Computed values

Crystal & Space group & System & Functional & Remark & Result \\
\hline
otherwise clean Si$_{0.25}$Ge$_{0.75}$(001) 2×1 surface & - & reaction H* + H* → H2(g) (recombinative desorption) at the two atoms of one dimer (Si-H and Si-H), in-plane supercell area 2.51 nm² & RPBE//r2SCAN+rVV10 & not checked against measurements; one random arrangement of the alloy & reaction energy with products at infinite separation 1.56 eV; E$_{rxn}$, adsorbed final state, no desorption 1.57 eV; desorption energy E$_{des}$ (gaseous product) -0.01 eV \\
non-crystalline HfO$_2$ with 6.7 surface OH groups per square nanometer & - & MoCl5 adsorbed on a full inhibitor layer of aniline (bound by aniline + OH* → C6H6N* + H2O; 4.2 per nm²), in-plane cell area 1.19 nm² & HSE06-D3(BJ)//r2SCAN+rVV10 & not checked against measurements; one patch of a glass that a learned potential made; the adsorbed precursor is ionized, so this holds only at about one per cell & molecular adsorption energy, E(surface + molecule) − E(surface) − E(molecule) -1.00 eV \\
surface reaction CHCHN_ads → CCHN_ads + H_ads on NiAl(110), Al/Ni termination & - & - & rev-vdW-DF2 & this method missed its lab check & barrier height from the adsorbed reactant to the transition state 1.00 eV \\
reduced-density amorphous InGaZnO$_4$ (ρ = 5.24 g cm⁻³) & - & H atom (neighbours Zn at 1.57 Å (which has 2 O), In at 2.09 Å (4 O); nearest O at 2.77 and 2.82 Å) at an O vacancy holding one H (charge -1; as H on metal; the missing O was bonded to 1 In and 2 Zn; nearest metals In at 1.7 Å, Zn at 1.8 Å, Zn at 1.9 Å, Zn at 2.5 Å and Zn at 3.2 Å) & r²SCAN & such values missed their lab check, which had only other elements; a learned potential made the glass; metals trap two of the electrons, and in HSE06 such forms are almost never as stable as charge +1 & ²H quadrupole coupling C_Q (eQV_zz/h) 0.065 MHz; quadrupolar asymmetry parameter η$_Q$ 0.26 \\
tetragonal (P4mm) PbTiO$_3$(001) sandwiched between short-circuited Pt(001) electrodes & - & 16 cation planes thick, ending in TiO2 below and PbO above, fcc Pt strained to fit the film, abrupt single-domain model & PBEsol with a finer k-mesh on r2SCAN+rVV10 geometries & not checked against measurements & [E(P↑) − E(P↓)]/A -0.93 J/m^2 \\
wurtzite GaN & P63mc & Y on Ga's site, in its lowest form at each charge & DD-r2SCAN & not checked against measurements & relaxation volume in charge state 0 11.3 Å³; biaxial strain coefficient of the formation energy, (001) plane, tensile strain positive, charge state q = 0 -268 meV/%; formation energy change per unit tensile strain under [100] uniaxial stress, defect charge 0 -90 meV/% \\
Al-Ti compound Al$_3$Ti & I4/mmm & randomly distributed Ti vacancies, 12.0 point defects per 100 sites of the D0₂₂ lattice, corresponding to 48% of the titanium sites, atomic motion neglected, mean over crystal directions & r2SCAN + Kubo-Greenwood on PBEsol geometries & not checked against measurements; many defects may have changed form on relaxing; a cell changed shape, which a film might not allow & residual electrical resistivity 122 μΩ·cm; residual resistivity per unit defect concentration 10 μΩ cm per % of sites \\
bixbyite In$_2$O$_3$ & Ia$\bar{3}$ & $\mathrm{Zn_{In}}$ defect, In position of site symmetry C2, defect charge -1 & r²SCAN & - & Zn displacement from the ideal lattice site 0.03 angstrom \\
gas-phase dissociation YEtCl2 → YEtCl + Cl & - & - & ωB97M-V//ωB97X-D3(BJ) & not checked against measurements & bond cleavage energy at 0 K 5.60 eV \\
substitutional Sn on the S site in freestanding 2H-WS$_2$ monolayer & - & - & HSE & such values missed their lab check & (0/+1) defect level above the top of the valence band 0.36 eV; (0/+1) defect level below the bottom of the conduction band 2.01 eV; charge-state transition energy E(+1/0) on the absolute vacuum scale -5.76 eV; (-1/0) defect level above the top of the valence band 1.59 eV; (-1/0) defect level below the bottom of the conduction band 0.77 eV; charge-state transition energy E(0/-1) on the absolute vacuum scale -4.52 eV \\
CH$_3$C(CH)O on Ru(10$\bar{1}$5) & - & - & optB88-vdW//rev-vdW-DF2 & the same calculation in rev-vdW-DF2 missed its lab check & formation energy (gas-phase references: CH$_4$, H$_2$O, H$_2$) 1.83 eV \\
SiBrCl$_3$ adsorbate on the silicon-terminated (112) face of tetragonal-phase WSi$_2$ & - & - & rev-vdW-DF2 & - & Cl–Si bond length in the adsorbate 2.04 angstrom; Si–Br bond length in the adsorbate 2.21 angstrom \\